| crystal | case | theory | remark | initial-state Zn 2p binding-energy shift from the perfect crystal (one atom 2.5 Å from the defect's centre, the lower in value of 2 sorts there) [eV] | initial-state Zn 2p binding-energy shift from the perfect crystal (mean over 3 atoms 2.5 Å from the defect's centre, the higher in value of 2 sorts there) [eV] | initial-state Zn 2p binding-energy shift from the perfect crystal (one atom 3.3 Å from the defect's centre) [eV] |
|---|---|---|---|---|---|---|
| wurtzite ZnO | bromine on the oxygen site (Br_O), charge +1 | r2SCAN | such values missed their lab check, which had only other elements | 1.02 | 1.18 | 0.47 |